Computed values

We ran HSE on the (001) surface of Ti8Al in I4/mmm (5.9 Å film) and found that its computed band gap is 0.00 eV.
We ran r²SCAN on SnGeSiC7 in Cm and found that its volume is 9.6 Å³ per atom.
When the Nb4AlB(101) surface in P4/mcc (slab thickness = 7.7 Å) is calculated with GGA-PBEsol, the work function is 3.89 eV.
When the HfMoSi4(101) surface in P4/mmm (slab thickness = 12.0 Å) is calculated with r²SCAN, the surface energy is 1.90 J/m².
When Pt on the Si site in SiS2 in P2_1/c (1/12 substitution) is calculated with r²SCAN+D3(BJ), the substitution energy is 3.44 eV.
When the (010) surface of GaAlS3 in Pnma (7.1 Å film) is calculated with HISS, the computed band gap is 4.33 eV.
We ran GGA-PBEsol on the Y3RhGa3Si2(10-10) surface in P-62m (slab thickness = 5.9 Å) and found that its surface energy is 1.40 J/m².
When a neutral Fe-on-Si antisite defect in LaMnFeSi2 in I-4m2 (25-atom cell, chemical potentials of the pure elements) is calculated with r²SCAN, the formation energy is 2.15 eV.